Computed values

TaNbMo2P4 (Pmm2) by PBEsol (remark: doubtful: it includes the strain energy of another functional's geometry) → enthalpy of formation -0.9 eV atom⁻¹
SnCdO2 (P4mm) by r²SCAN+D3(BJ) → enthalpy of formation -1.1 eV atom⁻¹
ZnMnTe2 (Cm) by PBE → enthalpy of formation -0.5 eV atom⁻¹
Pb3C2Ge (P6_3mc) by MACE-MPA-0 (machine-learned potential) (remark: doubtful: it includes the strain energy of another functional's geometry) → enthalpy of formation 1.1 eV atom⁻¹